Simulation summary

| compound | case | theory | remark | result |
|---|---|---|---|---|
| free-standing (110) slab of monoclinic (P21/c) ZrO2 with 8 cation layers | each surface carrying 1 added HCl per 39 Å² | r2SCAN+rVV10 | not checked against measurements | bulk-referenced out-of-plane strain between cation planes 1 and 2 (labeled from the surface, two-face average) -9.1 %; bulk-referenced out-of-plane strain between cation planes 2 and 3 (labeled from the surface, two-face average) 3.8 %; bulk-referenced out-of-plane strain between cation planes 3 and 4 (labeled from the surface, two-face average) -2.6 %; bulk-referenced out-of-plane strain between cation planes 4 and 5 (labeled from the surface, two-face average) 1.6 % |
| a free-standing (100) film of 6 cation layers cut from rutile (P42/mnm) TiO2 | 2×2 cell, with 1 × (O replaced by 2 F) on each face per 54 Å² cell | r2SCAN+rVV10 | not checked against measurements | relative change in interlayer spacing from the bulk value for cation layers 1 and 2 (layer 1 at the face with the higher vacuum level) 3.8 %; relative change in interlayer spacing from the bulk value for cation layers 2 and 3 (layer 1 at the face with the higher vacuum level) 1.7 %; relative change in interlayer spacing from the bulk value for cation layers 3 and 4 (layer 1 at the face with the higher vacuum level) -0.5 %; relative change in interlayer spacing from the bulk value for cation layers 4 and 5 (layer 1 at the face with the higher vacuum level) 1.7 %; relative change in interlayer spacing from the bulk value for cation layers 5 and 6 (layer 1 at the face with the higher vacuum level) 4.0 % |